Calculated properties

LiScPdSn in F-43m, (110) surface, 9.1 Å film by DFT (LDA) => vacuum work function 2.56 eV
pyrite-type PdN2, Cr on the Pd site (Cr(Pd)), 1/16 substitution by hybrid DFT (HSE06) (remark: doubtful: it includes the strain energy of another functional's geometry) => ΔE_sub -0.82 eV
NbPd in P4/mmm by hybrid DFT (HSE06) => electronic density of states near the Fermi level (within about 0.2 eV) 0.596 states/eV per atom, average v_F 7.297 10⁵ m/s
Ti2Ru3RhAl2 in Pmm2, neutral Ti-on-Ru antisite defect (Ti(Ru)) (next to 2 Al and 6 Ti), 32 atoms/cell by r2SCAN+rVV10 => electronic density of states near the Fermi level (within about 0.4 eV) 0.375 states/eV per atom